Simulation summary

crystal; symmetry; theory; result
F5RbRh; Imma; r²SCAN shifted to the HSE06 gap; "static index of refraction (electronic only) 1.64; ε_∞ 2.70; refractive index n (λ = 589 nm) 1.69; long-wavelength Δn 0.025; double refraction for 589 nm light 0.009; photon energy hν at the 1 per micron onset of direct absorption 3.35 eV"
CuLa2O6Pd; P2_1/c; DFT-r2SCAN; calculated energy gap 0.00 eV
Na2NpVO6; C2/m; r²SCAN shifted to the HSE06 gap; "refractive index at 589 nm at 57° to the c axis 2.34; refractive index at 589 nm nearly normal to the ac plane 2.46; 589 nm refractive index along an indicatrix axis inclined at 23° to a 2.50"
Na3NbO4; C2/m; r²SCAN with spin–orbit coupling; "valence-band spin-splitting energy 0.00 meV; valence-band spin-splitting coefficient α 0.00 eV Å; conduction band spin-splitting energy 0.00 meV; spin-splitting parameter α of the conduction band 0.00 eV Å"
Co2Hf2In; Immm; DFT-r2SCAN; "average partial charge on hafnium by Bader partitioning 1.43 e; average partial charge on cobalt by Bader partitioning -1.20 e; average partial charge on indium by Bader partitioning -0.46 e"
AuRuY4; C2/c; DFT-r2SCAN; "⟨V_Bader⟩(Y) 20.5 Å3; ⟨V_Bader⟩(Ru) 32.2 Å3; ⟨V_Bader⟩(Au) 42.5 Å3"
Na3Ba(NO3)4; R32; DFT-r2SCAN; net magnetization 0.05 μB/atom
potassium ytterbium diselenide; R-3m; DFT-HSE06; calculated energy gap 1.55 eV
YRhSi2; Cmcm; DFT-r2SCAN; product of resistivity and electron mean free path along the least favourable axis 33.7 ×10⁻¹⁶ Ω m²
AlNi2Pt6; P4_2/mnm; DFT-r2SCAN; "absolute value of the spin moment μ_S at the Ni site (SOC included) 0.87 Bohr magnetons; absolute value of the spin moment μ_S at the Pt site (SOC included) 0.13 Bohr magnetons; total spin moment (SOC included) 2.32 μB per formula unit"
Sc5Ag4Ga; P4/mmm; DFT-r2SCAN; "nearest-neighbour bond length d(Sc–Ga) 2.91 Å; nearest-neighbour bond length d(Sc–Ag) 2.94 Å"
Cl8LiNb3; Cmce; DFT-r2SCAN; "11 component of the elastic stiffness tensor in Voigt notation 39.8 GPa; 12 component of the elastic stiffness tensor in Voigt notation 13.8 GPa; 13 component of the elastic stiffness tensor in Voigt notation 13.6 GPa; 22 component of the elastic stiffness tensor in Voigt notation 44.2 GPa; 23 component of the elastic stiffness tensor in Voigt notation 16.8 GPa; 33 component of the elastic stiffness tensor in Voigt notation 47.1 GPa"
IrMgNbO6; P4_2nm; DFT-r2SCAN; absolute value of the spin moment μ_S at the Ir site (SOC included) 0.65 Bohr magnetons
Ga2Ni3Tb; P6/mmm; DFT-r2SCAN; "plasma frequency ω_p 4.02 eV; v_F,rms 4.37 ×10⁵ m/s; ρ_0 × λ 14.9 ×10⁻¹⁶ Ω m²; ω_p,min 2.14 eV; max. plasma freq. 6.26 eV; resistivity–mean free path product along the best axis 6.56 ×10⁻¹⁶ Ω m²"
C8H10CdCl2N4; Pc; r²SCAN with spin–orbit coupling; "valence-band spin-splitting energy 0.00 meV; conduction band spin-splitting energy 0.00 meV"
GeV12Zn3; Pmmm; DFT-r2SCAN; calculated energy gap 0.00 eV